{"compound": "Na2HfS3", "space_group": "C2/m", "method": "HSE", "net magnetic moment μ [μB per atom]": 0.0}
{"compound": "GdLuY2RuBr5", "space_group": "#1", "method": "r²SCAN+U", "remark": "the magnetic order is undecided", "net magnetic moment μ [μB per atom]": 0.3}